Computed values

| Formula | Case | Theory | Remark | Result |
|---|---|---|---|---|
| interstitial O near the interface of amorphous HfO2 on amorphous SiO2 | 4.0 Å into the amorphous SiO2 from interface 1, bonded to 2 O at charge +2, bonded to 3 Hf at charge -2 | r²SCAN | one site in one model; the defect moves or rebonds away from this site; not converged with the cell's size; its depth differs with its charge; the same calculation in HSE06 missed its lab check | (0/-2) charge transition level above the VBM of amorphous HfO₂ 0.67 eV |
| V_O + F near the interface of a-HfO₂ on a-Al₂O₃ | 1.9 Å into the amorphous HfO2 from interface 1 | r²SCAN | one site in one model; a metastable level in HSE06; the glass itself may hold the carrier; a nearby site is lower; a lower state of another sort isn't counted; the same calculation in HSE06 missed its lab check | (+1/0) charge transition level above the VBM of amorphous HfO₂ 3.65 eV |